Formula & Case & Functional & Remark & Shortest edge of the pseudocubic cell [Å] & Middle edge of the pseudocubic cell [Å] & Longest edge of the pseudocubic cell [Å] \\
\hline
B-doped tetragonal (P42/nmc) HfO2 with B on 6.25% of cation sites and compensating vacancies on 1.56% of O sites & unstressed, disorder represented by a single Hf30B2O63 quasirandom cell & HSE & not checked against measurements; the tetragonal cell is distorted, and is tetragonal only on average & 5.059 & 5.068 & 5.193 \\
monoclinic (P21/c) HfO2 with Ce on 6.25% of the cation sites & clamped to the polar phase's (001) plane at -1% biaxial strain, in its own lowest orientation, one quasi-random Hf30Ce2O64 cell & DFT-LDA & not checked against measurements & 4.956 & 5.148 & 5.277 \\
vacancy-compensated Al-doped ZrO2 in the antipolar Pbca structure, 18.8% Al on cation sites, 4.69% V_O on O sites & unstressed, disorder represented by a single Zr26Al6O61 quasirandom cell & GGA-PBEsol & not checked against measurements & 4.992 & 5.027 & 5.155 \\
P21/c HfO2 with 12.5% of the cations replaced by Gd, charge-balanced by O vacancies at 3.12% site concentration & unstressed, disorder represented by a single Hf28Gd4O62 quasirandom cell & DFT-LDA & not checked against measurements & 5.105 & 5.166 & 5.253 \\